| Compound | System | Method | Remark | Ga 2p XPS binding energy shift vs. the mean over Ga atoms in the defect-free film [eV] |
|---|---|---|---|---|
| amorphous InGaZnO4 generated with a cooling rate of 3 K/ps | Ga atom (neighbours O at 1.76, 1.79 and 1.81 Å; nearest metal Zn at 3.10 Å; 2.25 Å from the defect) at an O vacancy (charge +2; the missing O was bonded to 1 In and 2 Ga; nearest metals Ga at 2.2 Å, In at 2.5 Å, Ga at 2.7 Å, Ga at 3.2 Å and In at 3.7 Å) | LAK ΔSCF on r2SCAN geometries | not checked against measurements; a learned potential made the glass; includes a lasting rearrangement of the glass; without the cell's charged background, about 0.2 eV higher per unit of positive charge | 0.82 |